Relaxed structures from a DFT study of the reaction O-InEt2* + H2O → O-InEt(OH)* + C2H6 (co-reactant's ligand exchange; following O-H* + InEt3 → O-InEt2* + C2H6; the grafted In is bonded to one O and two OH of the surface) on hydroxylated β-Ga2O3(010), with 5.8 terminal OH and 5.8 bridging OH per nm²

They can include metastable forms and reference structures, such as a clean host or a free molecule. Learned potentials proposed many of the starting structures, and made any amorphous part.

A slab (C4Ga48H41InO88), relaxed in r2SCAN+rVV10 with the first 64 atoms held:
182
Lattice="11.595 0 0 -2.9132 11.8541 0 0 0 27.5" pbc="T T F"
H 0.086 2.013 6
H 5.876 2.017 6.003
H 3.481 5.823 6.08
H 9.279 5.826 6.08
H 0.776 6.104 6.14
H 6.575 6.106 6.142
H 3.143 9.469 6.338
H 8.938 9.467 6.337
O 2.661 6.245 6.365
O 8.458 6.245 6.366
O -0.102 5.953 6.536
O 5.697 5.956 6.537
O 2.764 10.25 6.752
O 8.56 10.249 6.751
O -0.211 1.915 6.909
O 5.583 1.913 6.912
H -0.789 7.461 7.334
H 5.008 7.463 7.335
H 4.661 0.448 7.402
H 10.461 0.448 7.402
H -1.98 11.414 7.382
H 3.818 11.414 7.382
H 4.384 3.201 7.571
H 10.173 3.206 7.567
Ga 0.117 4.928 8.009
Ga 5.914 4.929 8.009
Ga 2.827 6.977 7.999
Ga 8.624 6.977 8
O 1.466 0.061 8.066
O 7.263 0.061 8.067
O -1.32 7.886 8.054
O 4.477 7.888 8.054
O 1.3 11.826 8.139
O 7.098 11.827 8.137
O 1.547 3.789 8.156
O 7.344 3.789 8.156
O 4.306 3.982 8.152
O 10.102 3.982 8.155
O 1.374 8.075 8.207
O 7.172 8.075 8.207
Ga 1.709 9.922 8.244
Ga 7.506 9.922 8.243
Ga 1.116 1.959 8.26
Ga 6.912 1.959 8.261
Ga 2.921 4.041 9.534
Ga 8.717 4.042 9.535
Ga 4.236 1.048 9.645
Ga 10.034 1.049 9.644
O 2.686 2.036 9.598
O 8.483 2.036 9.598
O 0.06 5.902 9.586
O 5.857 5.903 9.587
O 2.857 5.961 9.554
O 8.654 5.961 9.555
Ga -0.029 7.827 9.558
Ga 5.768 7.827 9.558
O 0.17 9.835 9.603
O 5.967 9.835 9.604
Ga -1.381 10.825 9.586
Ga 4.416 10.825 9.586
O 2.834 9.941 9.747
O 8.632 9.941 9.747
O 0.026 1.931 9.768
O 5.823 1.93 9.769
O -1.287 7.867 11.05
O 4.512 7.89 11.043
O 1.534 3.857 11.13
O 7.345 3.85 11.128
O 4.143 3.979 11.052
O 9.949 3.986 11.062
Ga 5.763 4.827 11.062
Ga -0.039 4.86 11.092
Ga 2.907 7.016 11.059
Ga 8.699 6.985 11.094
O 1.33 8.009 11.141
O 7.133 8.005 11.136
O -1.405 11.823 11.149
O 4.27 0.05 11.188
O 10.076 0.041 11.182
Ga 1.32 1.877 11.212
Ga 7.131 1.872 11.215
Ga 1.546 9.991 11.213
Ga 7.353 9.984 11.207
O 4.4 11.812 11.155
O 8.57 2.054 12.64
Ga 8.794 4.046 12.584
Ga 2.953 4.063 12.554
O 0.02 5.886 12.623
O 5.839 5.896 12.558
O 2.804 5.975 12.576
O 8.626 5.964 12.625
Ga -0.121 7.813 12.577
Ga 5.698 7.808 12.566
O 0.103 9.805 12.634
O 5.901 9.789 12.649
Ga 4.347 1.077 12.721
Ga 10.143 1.057 12.723
O 0.15 1.948 12.734
O 5.968 1.918 12.733
O 2.765 2.075 12.654
O 2.715 9.94 12.743
O 8.515 9.926 12.731
Ga -1.472 10.801 12.69
Ga 4.331 10.798 12.701
O 4.245 4.036 14.008
O 4.417 7.817 14.025
O -1.384 7.885 14.043
O 7.362 3.889 14.122
O 10.016 3.958 14.108
Ga 5.835 4.907 14.082
Ga 2.812 6.979 14.106
O 10.091 0.017 14.238
Ga 1.407 1.912 14.214
Ga 7.223 1.859 14.23
O 1.596 3.927 14.179
Ga -0.017 4.867 14.165
Ga 8.644 6.94 14.212
O 7.065 7.927 14.172
O 1.277 7.986 14.171
Ga 7.251 9.938 14.218
Ga 1.462 9.993 14.228
O -1.423 11.843 14.217
O 4.291 0.065 14.254
O 4.373 11.804 14.252
Ga 3.168 3.995 15.517
Ga 8.688 4.058 15.536
Ga -0.264 7.889 15.529
O 5.844 1.98 15.638
O 8.622 2.129 15.557
O 2.763 2.158 15.627
O 5.927 5.934 15.629
Ga 5.528 7.835 15.555
O 5.849 9.687 15.591
O 0.061 9.763 15.555
O 0.081 2.002 15.687
O 2.763 5.915 15.685
O 8.924 5.92 15.68
O 0.153 5.97 15.669
O 8.563 9.872 15.705
Ga 10.054 1.044 15.783
Ga 4.224 1.064 15.817
O 2.752 9.925 15.77
Ga -1.409 10.825 15.76
Ga 4.421 10.812 15.817
H 1.102 5.922 15.929
H 5.912 2.708 16.277
H 3.357 6.47 16.335
H 5.497 5.423 16.357
H 8.027 10.232 16.444
H 0.622 1.811 16.47
H 2.21 10.368 16.468
O 4.447 4.07 16.885
O 4.268 7.518 16.92
H 7.369 7.973 16.978
H 3.755 8.302 17.144
O -0.956 7.828 17.245
O 4.417 0.03 17.288
O 10.282 0.044 17.278
H -0.114 4.068 17.334
O 7.966 4.165 17.267
O 4.596 11.58 17.436
O -1.359 11.674 17.358
H 6.677 0.112 17.736
H 8.049 3.333 17.744
H -1 8.699 17.652
H -2.255 11.746 17.724
H 0.635 11.744 17.697
H 6.498 11.744 17.685
H 4.128 4.156 17.786
In 9.043 6.215 17.87
C 7.395 7.609 18.016
H 10.318 3.096 18.226
H 6.475 7.054 18.204
C -0.505 3.863 18.333
H 8.422 9.385 18.765
H 0.304 3.404 18.915
H 6.667 9.479 18.874
C -1.039 5.13 18.993
C 7.52 8.797 18.961
H -0.232 5.851 19.144
H 10.146 4.901 19.981
H 7.572 8.474 20.003

A slab (C4Ga48H41InO88), relaxed in r2SCAN+rVV10 with the first 64 atoms held:
182
Lattice="11.595 0 0 -2.9132 11.8541 0 0 0 27.5" pbc="T T F"
H 0.086 2.013 6
H 5.876 2.017 6.003
H 3.481 5.823 6.08
H 9.279 5.826 6.08
H 0.776 6.104 6.14
H 6.575 6.106 6.142
H 3.143 9.469 6.338
H 8.938 9.467 6.337
O 2.661 6.245 6.365
O 8.458 6.245 6.366
O -0.102 5.953 6.536
O 5.697 5.956 6.537
O 2.764 10.25 6.752
O 8.56 10.249 6.751
O -0.211 1.915 6.909
O 5.583 1.913 6.912
H -0.789 7.461 7.334
H 5.008 7.463 7.335
H 4.661 0.448 7.402
H 10.461 0.448 7.402
H -1.98 11.414 7.382
H 3.818 11.414 7.382
H 4.384 3.201 7.571
H 10.173 3.206 7.567
Ga 0.117 4.928 8.009
Ga 5.914 4.929 8.009
Ga 2.827 6.977 7.999
Ga 8.624 6.977 8
O 1.466 0.061 8.066
O 7.263 0.061 8.067
O -1.32 7.886 8.054
O 4.477 7.888 8.054
O 1.3 11.826 8.139
O 7.098 11.827 8.137
O 1.547 3.789 8.156
O 7.344 3.789 8.156
O 4.306 3.982 8.152
O 10.102 3.982 8.155
O 1.374 8.075 8.207
O 7.172 8.075 8.207
Ga 1.709 9.922 8.244
Ga 7.506 9.922 8.243
Ga 1.116 1.959 8.26
Ga 6.912 1.959 8.261
Ga 2.921 4.041 9.534
Ga 8.717 4.042 9.535
Ga 4.236 1.048 9.645
Ga 10.034 1.049 9.644
O 2.686 2.036 9.598
O 8.483 2.036 9.598
O 0.06 5.902 9.586
O 5.857 5.903 9.587
O 2.857 5.961 9.554
O 8.654 5.961 9.555
Ga -0.029 7.827 9.558
Ga 5.768 7.827 9.558
O 0.17 9.835 9.603
O 5.967 9.835 9.604
Ga -1.381 10.825 9.586
Ga 4.416 10.825 9.586
O 2.834 9.941 9.747
O 8.632 9.941 9.747
O 0.026 1.931 9.768
O 5.823 1.93 9.769
O -1.284 7.882 11.043
O 1.546 3.855 11.135
O 7.331 3.858 11.13
O 4.151 3.996 11.058
O 9.943 3.973 11.052
Ga -0.039 4.829 11.063
Ga 5.761 4.869 11.107
Ga 2.904 6.989 11.081
Ga 8.697 7.018 11.058
O 4.508 7.873 11.057
O 1.336 8.004 11.138
O 7.124 8.011 11.137
O 4.277 0.04 11.183
O 10.067 0.05 11.187
Ga 1.332 1.873 11.217
Ga 7.117 1.878 11.215
Ga 1.555 9.985 11.208
Ga 7.341 9.99 11.209
O -1.398 11.815 11.154
O 4.39 11.821 11.151
O 2.77 2.059 12.641
Ga 2.992 4.048 12.576
Ga 8.755 4.057 12.558
O 0.06 5.889 12.568
O 5.835 5.898 12.635
O 2.842 5.975 12.619
O 8.619 5.966 12.566
Ga -0.099 7.802 12.558
Ga 5.666 7.814 12.591
O 0.1 9.788 12.647
O 5.895 9.801 12.633
Ga 4.342 1.065 12.717
Ga 10.14 1.084 12.717
O 0.164 1.932 12.734
O 5.948 1.941 12.736
O 8.559 2.076 12.655
O 2.719 9.913 12.734
O 8.508 9.945 12.737
Ga -1.471 10.802 12.699
Ga 4.323 10.806 12.696
O 4.259 3.98 14.041
O 10.05 4.038 14.015
O -1.382 7.82 14.012
Ga 0.062 4.873 14.079
Ga 8.626 6.945 14.107
O 4.452 7.889 14.122
O 7.105 7.968 14.127
O 4.282 0.016 14.228
O 10.069 0.062 14.241
Ga 1.403 1.874 14.245
Ga 7.192 1.915 14.225
O 1.599 3.873 14.18
O 7.4 3.934 14.177
Ga 5.823 4.928 14.222
Ga 2.883 6.995 14.162
O 1.27 7.931 14.184
Ga 1.447 9.944 14.213
Ga 7.243 10.001 14.214
O -1.437 11.814 14.248
O 4.362 11.839 14.225
Ga 3.156 3.964 15.532
Ga 8.94 4.011 15.522
Ga -0.3 7.866 15.53
O 5.837 9.734 15.54
O 2.801 2.098 15.576
O 8.557 2.167 15.622
O 0.135 5.926 15.65
Ga 5.789 7.804 15.552
O 0.046 9.705 15.585
O 0.02 1.956 15.656
O 5.861 1.992 15.702
O 2.746 5.885 15.669
O 5.591 5.933 15.704
O 8.578 5.911 15.663
O 2.745 9.869 15.706
O 8.54 9.914 15.728
Ga 4.251 1.007 15.787
Ga 9.991 1.038 15.812
Ga -1.402 10.815 15.806
Ga 4.382 10.792 15.759
H 1.804 5.939 15.942
H -0.03 2.739 16.232
H -0.406 5.421 16.326
H 9.097 6.423 16.351
H 6.416 1.744 16.464
H 2.211 10.213 16.453
H 7.997 10.296 16.455
O 10.305 4.089 16.837
O -1.378 7.511 16.996
O 3.87 4.024 17.237
O 4.44 0.044 17.307
O 10.165 0.002 17.283
O 6.39 7.712 17.325
H 2.951 7.879 17.307
O 4.408 11.749 17.302
H -1.81 8.282 17.376
O -1.228 11.535 17.444
H 7.37 3.924 17.485
H 0.886 0.141 17.724
H 3.9 3.162 17.664
H 9.994 4.197 17.742
H 0.638 11.732 17.674
H 3.541 11.715 17.731
H 6.375 11.749 17.687
H 6.288 8.544 17.797
In 5.36 5.685 17.9
C 3.266 8.017 18.344
H 4.038 8.792 18.342
C 7.026 4.386 18.423
H 8.615 5.883 18.554
H 2.409 8.433 18.888
H 6.641 3.556 19.023
H 2.947 5.981 19.004
C 3.758 6.711 18.96
C 8.163 5.092 19.157
H 8.96 4.402 19.471
H 4.088 6.877 19.989
H 7.809 5.569 20.074

A slab (C4Ga48H41InO88), relaxed in r2SCAN+rVV10 with the first 64 atoms held:
182
Lattice="11.595 0 0 -2.9132 11.8541 0 0 0 27.5" pbc="T T F"
H 0.086 2.013 6
H 5.876 2.017 6.003
H 3.481 5.823 6.08
H 9.279 5.826 6.08
H 0.776 6.104 6.14
H 6.575 6.106 6.142
H 3.143 9.469 6.338
H 8.938 9.467 6.337
O 2.661 6.245 6.365
O 8.458 6.245 6.366
O -0.102 5.953 6.536
O 5.697 5.956 6.537
O 2.764 10.25 6.752
O 8.56 10.249 6.751
O -0.211 1.915 6.909
O 5.583 1.913 6.912
H -0.789 7.461 7.334
H 5.008 7.463 7.335
H 4.661 0.448 7.402
H 10.461 0.448 7.402
H -1.98 11.414 7.382
H 3.818 11.414 7.382
H 4.384 3.201 7.571
H 10.173 3.206 7.567
Ga 0.117 4.928 8.009
Ga 5.914 4.929 8.009
Ga 2.827 6.977 7.999
Ga 8.624 6.977 8
O 1.466 0.061 8.066
O 7.263 0.061 8.067
O -1.32 7.886 8.054
O 4.477 7.888 8.054
O 1.3 11.826 8.139
O 7.098 11.827 8.137
O 1.547 3.789 8.156
O 7.344 3.789 8.156
O 4.306 3.982 8.152
O 10.102 3.982 8.155
O 1.374 8.075 8.207
O 7.172 8.075 8.207
Ga 1.709 9.922 8.244
Ga 7.506 9.922 8.243
Ga 1.116 1.959 8.26
Ga 6.912 1.959 8.261
Ga 2.921 4.041 9.534
Ga 8.717 4.042 9.535
Ga 4.236 1.048 9.645
Ga 10.034 1.049 9.644
O 2.686 2.036 9.598
O 8.483 2.036 9.598
O 0.06 5.902 9.586
O 5.857 5.903 9.587
O 2.857 5.961 9.554
O 8.654 5.961 9.555
Ga -0.029 7.827 9.558
Ga 5.768 7.827 9.558
O 0.17 9.835 9.603
O 5.967 9.835 9.604
Ga -1.381 10.825 9.586
Ga 4.416 10.825 9.586
O 2.834 9.941 9.747
O 8.632 9.941 9.747
O 0.026 1.931 9.768
O 5.823 1.93 9.769
O -1.283 7.882 11.043
O 1.544 3.858 11.135
O 7.333 3.858 11.132
O 4.151 3.999 11.059
O 9.944 3.975 11.051
Ga -0.04 4.837 11.073
Ga 5.763 4.87 11.11
Ga 2.904 6.991 11.081
Ga 8.698 7.017 11.058
O 4.51 7.872 11.057
O 1.336 8.004 11.138
O 7.123 8.009 11.136
O -1.4 11.819 11.147
O 4.391 11.822 11.15
O 4.276 0.04 11.183
O 10.068 0.047 11.183
Ga 1.332 1.879 11.212
Ga 7.116 1.88 11.216
Ga 1.557 9.985 11.208
Ga 7.338 9.985 11.205
O 2.77 2.06 12.633
Ga 2.991 4.058 12.577
Ga 8.761 4.057 12.563
O 0.06 5.89 12.585
O 5.835 5.893 12.641
O 2.842 5.983 12.622
O 8.621 5.966 12.566
Ga -0.098 7.8 12.561
Ga 5.662 7.809 12.595
O 0.104 9.788 12.645
O 5.893 9.802 12.631
Ga 4.346 1.067 12.715
Ga 10.138 1.078 12.711
O 0.159 1.934 12.735
O 5.954 1.939 12.741
O 8.561 2.071 12.652
O 2.72 9.917 12.735
O 8.506 9.94 12.73
Ga -1.471 10.792 12.68
Ga 4.321 10.81 12.696
O 4.254 3.977 14.046
O 10.058 4.02 14.009
O -1.389 7.841 14.004
Ga 0.057 4.88 14.111
Ga 8.627 6.95 14.104
O 4.447 7.897 14.123
O 7.1 7.97 14.124
O 4.293 0.019 14.228
O 10.087 0.058 14.238
Ga 1.414 1.879 14.213
Ga 7.216 1.918 14.228
O 1.596 3.874 14.169
O 7.405 3.924 14.184
Ga 5.825 4.917 14.232
Ga 2.876 7.003 14.166
O 1.263 7.945 14.191
Ga 1.443 9.947 14.215
Ga 7.235 9.993 14.202
O -1.418 11.81 14.216
O 4.377 11.843 14.226
Ga 3.134 3.971 15.529
Ga 8.959 4.025 15.54
Ga -0.325 7.863 15.54
O 5.841 9.735 15.54
O 2.806 2.092 15.56
O 8.615 2.167 15.619
O 8.559 5.915 15.645
Ga 5.785 7.799 15.555
O 0.039 9.713 15.608
O 5.889 1.99 15.708
O 0.113 5.941 15.675
O 2.723 5.89 15.663
O 5.57 5.932 15.702
O 2.743 9.887 15.706
O 8.54 9.905 15.737
Ga 4.271 1.024 15.776
Ga 10.041 1.039 15.807
O 0.109 1.939 15.758
Ga -1.41 10.819 15.772
Ga 4.387 10.795 15.758
H 1.781 5.948 15.945
H -0.463 5.407 16.343
H 9.068 6.417 16.351
H 7.977 10.308 16.438
H 0.676 1.531 16.451
H 6.435 1.751 16.479
H 2.209 10.212 16.459
O 10.205 4.301 16.906
O -1.459 7.561 16.97
H -0.858 3.52 17.091
O 3.826 4.024 17.239
H -2.016 8.313 17.194
O 4.414 0.062 17.305
O 6.398 7.71 17.321
H 3.001 7.914 17.25
O 4.43 11.758 17.298
O 7.263 11.842 17.281
O -1.412 11.851 17.274
H 7.381 3.983 17.444
H 3.85 3.165 17.67
H 6.376 11.743 17.667
H 0.62 11.787 17.69
H 6.288 8.537 17.798
H -2.224 11.707 17.781
H 3.582 11.708 17.761
In 5.345 5.679 17.91
C 3.282 8.049 18.297
H 4.064 8.814 18.323
C 6.99 4.359 18.4
H 8.52 5.882 18.713
H 2.411 8.476 18.81
H 6.591 3.477 18.913
C 3.737 6.738 18.927
H 2.909 6.024 18.956
C 8.091 5.019 19.226
H 8.917 4.335 19.437
H 4.046 6.901 19.963
H 7.7 5.371 20.185

A slab (C4Ga48H41InO88), relaxed in r2SCAN+rVV10 with the first 64 atoms held:
182
Lattice="11.595 0 0 -2.9132 11.8541 0 0 0 27.5" pbc="T T F"
H 0.086 2.013 6
H 5.876 2.017 6.003
H 3.481 5.823 6.08
H 9.279 5.826 6.08
H 0.776 6.104 6.14
H 6.575 6.106 6.142
H 3.143 9.469 6.338
H 8.938 9.467 6.337
O 2.661 6.245 6.366
O 8.458 6.245 6.366
O -0.102 5.953 6.536
O 5.697 5.956 6.538
O 2.764 10.25 6.752
O 8.56 10.249 6.75
O -0.211 1.915 6.909
O 5.583 1.913 6.912
H -0.789 7.461 7.334
H 5.008 7.463 7.335
H 4.661 0.448 7.402
H 10.461 0.448 7.402
H -1.98 11.414 7.382
H 3.818 11.414 7.382
H 4.384 3.201 7.571
H 10.173 3.206 7.567
Ga 0.117 4.928 8.009
Ga 5.914 4.929 8.009
Ga 2.827 6.977 7.999
Ga 8.624 6.977 8
O 1.466 0.061 8.066
O 7.262 0.062 8.067
O -1.32 7.886 8.054
O 4.476 7.888 8.054
O 1.3 11.826 8.138
O 7.098 11.827 8.137
O 1.547 3.789 8.156
O 7.344 3.789 8.156
O 4.306 3.982 8.152
O 10.102 3.982 8.155
O 1.374 8.075 8.206
O 7.172 8.075 8.206
Ga 1.709 9.922 8.244
Ga 7.506 9.922 8.244
Ga 1.116 1.959 8.26
Ga 6.912 1.959 8.261
Ga 2.921 4.041 9.534
Ga 8.717 4.042 9.535
Ga 4.236 1.048 9.644
Ga 10.034 1.049 9.644
O 2.686 2.036 9.598
O 8.483 2.036 9.598
O 0.06 5.902 9.586
O 5.857 5.903 9.587
O 2.857 5.961 9.554
O 8.654 5.961 9.554
Ga -0.03 7.827 9.558
Ga 5.768 7.827 9.558
O 0.17 9.834 9.603
O 5.967 9.835 9.604
Ga -1.381 10.825 9.586
Ga 4.416 10.825 9.586
O 2.834 9.941 9.747
O 8.632 9.941 9.747
O 0.026 1.931 9.768
O 5.823 1.93 9.769
O -1.284 7.882 11.043
O 1.545 3.855 11.135
O 7.332 3.858 11.132
O 4.151 3.993 11.056
O 9.941 3.976 11.057
Ga -0.04 4.831 11.066
Ga 5.762 4.866 11.105
Ga 2.903 6.993 11.077
Ga 8.697 7.016 11.059
O 4.508 7.875 11.053
O 1.335 8.005 11.137
O 7.125 8.01 11.135
O 4.277 0.041 11.184
O 10.068 0.051 11.185
Ga 1.331 1.873 11.217
Ga 7.117 1.88 11.215
Ga 1.554 9.986 11.208
Ga 7.341 9.99 11.207
O -1.398 11.815 11.154
O 4.39 11.822 11.15
O 2.768 2.058 12.642
Ga 2.99 4.048 12.572
Ga 8.754 4.059 12.569
O 0.056 5.889 12.574
O 5.831 5.898 12.63
O 2.84 5.975 12.611
O 8.618 5.969 12.57
Ga -0.101 7.804 12.56
Ga 5.669 7.814 12.585
O 0.1 9.79 12.646
O 5.896 9.801 12.627
Ga 4.342 1.063 12.72
Ga 10.14 1.085 12.715
O 0.163 1.934 12.733
O 5.948 1.94 12.736
O 8.558 2.075 12.655
O 2.719 9.914 12.735
O 8.51 9.938 12.733
Ga -1.472 10.801 12.699
Ga 4.324 10.805 12.694
O 4.255 3.979 14.04
O 10.037 4.04 14.035
O -1.381 7.829 14.015
Ga 0.051 4.873 14.086
Ga 2.877 7.002 14.146
Ga 8.628 6.951 14.11
O 4.444 7.9 14.105
O 7.098 7.965 14.133
O 4.287 0.014 14.233
O 10.072 0.056 14.233
Ga 1.401 1.874 14.245
Ga 7.196 1.914 14.222
O 1.591 3.874 14.183
O 7.397 3.935 14.179
Ga 5.82 4.929 14.218
O 1.266 7.936 14.177
Ga 1.449 9.943 14.216
Ga 7.244 9.996 14.209
O -1.436 11.813 14.246
O 4.356 11.837 14.224
Ga 3.141 3.973 15.522
Ga 5.756 7.809 15.543
Ga -0.297 7.87 15.534
O 5.837 9.739 15.527
O 2.803 2.102 15.576
O 8.562 2.156 15.616
Ga 8.923 4.012 15.556
O 2.754 5.899 15.648
O 0.05 9.708 15.587
O 0.026 1.946 15.659
O 5.864 1.99 15.701
O 0.141 5.934 15.652
O 5.584 5.936 15.697
O 8.6 5.926 15.665
O 2.75 9.845 15.724
O 8.542 9.909 15.725
Ga 4.251 1.012 15.789
Ga 9.996 1.03 15.805
Ga -1.402 10.814 15.805
Ga 4.38 10.79 15.755
H 1.819 5.962 15.938
H -0.057 2.751 16.205
H -0.389 5.435 16.338
H 9.116 6.436 16.357
H 6.418 1.743 16.464
H 2.212 10.208 16.459
H 7.999 10.283 16.456
O 10.336 4.07 16.832
H 7.125 3.992 16.912
O -1.359 7.518 17.01
O 3.805 4.053 17.25
O 4.446 0.047 17.309
O 10.164 0.007 17.285
O 4.414 11.726 17.309
O 6.207 7.734 17.354
H -1.768 8.292 17.409
O -1.225 11.534 17.443
H 0.892 0.149 17.719
H 3.777 3.202 17.698
H 0.644 11.731 17.674
H 3.542 11.718 17.731
H 6.371 11.741 17.679
H 10.052 4.06 17.751
H 3.015 7.907 17.825
H 6.081 8.558 17.833
In 5.385 5.629 17.902
C 7.113 4.297 17.97
H 7.992 4.917 18.166
H 2.104 6.445 18.185
C 2.751 7.207 18.624
H 7.901 2.383 18.701
H 6.15 2.484 18.706
C 7.062 3.068 18.868
C 3.982 6.574 19.269
H 2.149 7.76 19.354
H 4.561 7.329 19.809
H 7.071 3.348 19.924
H 3.677 5.827 20.006

A slab (C4Ga48H43InO89), relaxed in r2SCAN+rVV10 with the first 64 atoms held:
185
Lattice="11.595 0 0 -2.9132 11.8541 0 0 0 27.5" pbc="T T F"
H 0.086 2.013 6
H 5.876 2.017 6.003
H 3.481 5.823 6.08
H 9.279 5.826 6.08
H 0.776 6.104 6.14
H 6.575 6.106 6.142
H 3.143 9.469 6.338
H 8.938 9.467 6.337
O 2.661 6.245 6.366
O 8.458 6.245 6.366
O -0.102 5.953 6.536
O 5.697 5.956 6.538
O 2.764 10.25 6.752
O 8.56 10.249 6.75
O -0.211 1.915 6.909
O 5.583 1.913 6.912
H -0.789 7.461 7.334
H 5.008 7.463 7.335
H 4.661 0.448 7.402
H 10.461 0.448 7.402
H -1.98 11.414 7.382
H 3.818 11.414 7.382
H 4.384 3.201 7.571
H 10.173 3.206 7.567
Ga 0.117 4.928 8.009
Ga 5.914 4.929 8.009
Ga 2.827 6.977 7.999
Ga 8.624 6.977 8
O 1.466 0.061 8.066
O 7.262 0.062 8.067
O -1.32 7.886 8.054
O 4.476 7.888 8.054
O 1.3 11.826 8.138
O 7.098 11.827 8.137
O 1.547 3.789 8.156
O 7.344 3.789 8.156
O 4.306 3.982 8.152
O 10.102 3.982 8.155
O 1.374 8.075 8.206
O 7.172 8.075 8.206
Ga 1.709 9.922 8.244
Ga 7.506 9.922 8.244
Ga 1.116 1.959 8.26
Ga 6.912 1.959 8.261
Ga 2.921 4.041 9.534
Ga 8.717 4.042 9.535
Ga 4.236 1.048 9.644
Ga 10.034 1.049 9.644
O 2.686 2.036 9.598
O 8.483 2.036 9.598
O 0.06 5.902 9.586
O 5.857 5.903 9.587
O 2.857 5.961 9.554
O 8.654 5.961 9.554
Ga -0.03 7.827 9.558
Ga 5.768 7.827 9.558
O 0.17 9.834 9.603
O 5.967 9.835 9.604
Ga -1.381 10.825 9.586
Ga 4.416 10.825 9.586
O 2.834 9.941 9.747
O 8.632 9.941 9.747
O 0.026 1.931 9.768
O 5.823 1.93 9.769
O -1.281 7.883 11.043
O 1.544 3.853 11.139
O 7.331 3.857 11.129
O 4.149 3.996 11.058
O 9.941 3.972 11.053
Ga -0.042 4.827 11.062
Ga 5.761 4.867 11.105
Ga 2.907 6.988 11.085
Ga 8.698 7.021 11.056
O 4.509 7.878 11.057
O 1.338 8.003 11.136
O 7.124 8.013 11.134
O -1.397 11.818 11.15
O 4.391 11.82 11.149
O 4.274 0.039 11.182
O 10.069 0.053 11.191
Ga 1.327 1.875 11.221
Ga 7.12 1.877 11.212
Ga 1.556 9.984 11.206
Ga 7.341 9.991 11.209
O 2.767 2.059 12.645
Ga 2.991 4.049 12.579
Ga 8.752 4.058 12.563
O 0.066 5.885 12.568
O 5.826 5.901 12.627
O 2.849 5.978 12.627
O 8.621 5.969 12.562
Ga -0.088 7.798 12.556
Ga 5.668 7.818 12.594
O 0.103 9.787 12.648
O 5.901 9.806 12.64
Ga 4.338 1.06 12.718
Ga 10.138 1.075 12.731
O 0.159 1.931 12.743
O 5.946 1.932 12.731
O 8.559 2.069 12.65
O 2.722 9.912 12.728
O 8.509 9.947 12.73
Ga -1.469 10.797 12.686
Ga 4.325 10.803 12.692
O 4.254 3.968 14.042
O 10.046 4.033 14.021
O -1.367 7.815 14.004
Ga 0.054 4.876 14.082
Ga 8.634 6.956 14.099
O 4.457 7.914 14.128
O 7.101 7.964 14.115
O 4.285 0.007 14.229
Ga 1.404 1.88 14.246
Ga 7.191 1.912 14.212
O 1.588 3.869 14.194
O 7.391 3.941 14.159
Ga 5.815 4.929 14.211
Ga 2.896 7.002 14.17
O 1.276 7.931 14.179
Ga 1.458 9.934 14.21
Ga 7.256 9.994 14.224
O -1.429 11.82 14.228
O 4.372 11.828 14.224
O 10.09 0.053 14.269
Ga 3.161 3.972 15.543
Ga 8.922 4.012 15.533
Ga -0.308 7.87 15.534
O 2.803 2.098 15.589
O 8.558 2.168 15.578
O 8.597 5.912 15.642
Ga 5.807 7.803 15.56
O 0.075 9.7 15.609
O 5.871 9.739 15.581
O 8.639 9.829 15.624
O 0.053 1.91 15.719
O 5.87 1.988 15.697
O 0.134 5.936 15.65
O 2.735 5.887 15.67
O 5.539 5.935 15.683
O 2.764 9.84 15.699
Ga 4.262 1.012 15.781
Ga 9.988 1.047 15.824
Ga -1.375 10.817 15.769
Ga 4.393 10.777 15.755
H 1.787 5.937 15.926
H -0.083 2.752 16.204
H -0.393 5.434 16.335
H 6.429 1.67 16.435
H 9.087 6.42 16.351
H 8.251 9.741 16.532
H 2.227 10.161 16.45
O 10.347 4.053 16.804
H 7.164 3.954 16.937
O -1.374 7.503 17.008
O 3.876 4.033 17.249
O 4.433 0.063 17.315
O 6.534 7.618 17.264
H 3.098 7.831 17.349
O 4.303 11.803 17.257
H 1.215 0.621 17.366
H -1.841 8.247 17.398
O -1.262 11.615 17.389
O 9.869 0.318 17.471
H 0.62 11.731 17.643
H 8.915 0.254 17.683
H 3.908 3.167 17.667
H 10.072 3.981 17.722
H 3.434 11.726 17.683
H 6.757 8.416 17.763
In 5.472 5.656 17.882
C 7.154 4.28 17.989
H 7.535 10.797 17.982
H 8.04 4.892 18.177
O 7.948 9.908 18.215
H 4.291 8.747 18.268
C 3.483 8.014 18.355
H 8.773 10.164 18.644
H 6.184 2.472 18.725
H 7.936 2.384 18.763
C 7.088 3.064 18.903
H 2.677 8.495 18.923
C 3.959 6.724 19.015
H 3.13 6.023 19.137
H 7.072 3.358 19.954
H 4.355 6.931 20.013
